DFT results

GaIn3Pd4Sr2 (space group P-4m2, no. 115), K_{Sr}, 1 in 8 / hybrid DFT (HSE06) (remark: doubtful: it includes the strain energy of another functional's geometry) / substitution energy: 1.56 eV
Al2Ti6N (space group P-3m1, no. 164), Zn_{Al}, 1 in 6 / hybrid DFT (HSE06) (remark: doubtful: the cells may differ in a second way, such as a distortion that only some of them made, so their differences needn't come from the stated change) / density of states within about 0.4 eV of the Fermi level: 0.580 states/eV per atom
CsSnF3 (space group Pnma) / HISS+SOC (remark: doubtful: this method may have relaxed the cell to another structure than the given one) / computed smallest direct gap: 5.014 eV
AgIn2Te3I (space group Cm), (010) surface, 4.4 Å film / DFT-PBEsol / mean distance to the nearest neighbour: 2.663 Å / distance between the film's outermost nuclei: 4.236 Å / shortest distance between two atoms: 2.605 Å
SnGaMg5 (space group P4/mmm, no. 123) / HISS (remark: doubtful) / density of states within about 0.4 eV of the Fermi level: 0.214 states/eV per atom
rhombohedral NdOF / HSEsol / magnetic moment: 1.00 μB per atom
Zn8HgCdSe6Te4 (space group C2, no. 5) / WC / computed band gap: 0.58 eV
La2SeSTe4 (space group Amm2, no. 38) / DFT (r2SCAN) (remark: doubtful: it includes the strain energy of another functional's geometry) / formation energy: -1.45 eV per atom
Al6Pd5 (space group C2/m, no. 12), Pd_{Al}× (13-fold site), 33-atom cell / DFT-PBEsol / density of states within about 0.4 eV of the Fermi level: 0.349 states/eV per atom
Al5Cu2 (space group R-3m, no. 166), Ga_{Al} (next to 12 Al), 1 in 35 / r2SCAN+rVV10 / density of states within about 0.4 eV of the Fermi level: 0.326 states/eV per atom
Sn2Pd4Ca (space group I4/mcm, no. 140), (101) facet, 5.8 Å film / optPBE-vdW / work function: 4.30 eV
ZnHg2Cd2Se5 (space group I-4m2, no. 119) / r2SCAN+SOC / formation energy: -0.57 eV per atom
CoFe3Mn (space group Cmmm, no. 65), (010) facet, 9.9 Å film / HISS (remark: doubtful: it includes the strain energy of another functional's geometry) / surface energy: 1.93 J/m²
Ag2SnSSe2 (space group Cmc21), (010) surface, 3.6 Å film / r2SCAN+rVV10 / surface energy: 0.38 J/m²
Al3Pt (space group Pnma, no. 62), (100) facet, 10.2 Å film / DFT (LDA) / density of states within about 0.2 eV of the Fermi level: 0.370 states/eV per atom
matlockite-type CaFCl, V_{Ca}×, under +1.2% of biaxial strain in the (001) plane, 24-atom cell / DFT-PBEsol / mean outward shift of the defect site's first shell of neighbours: 0.199 Å / largest shift of a host atom: 0.199 Å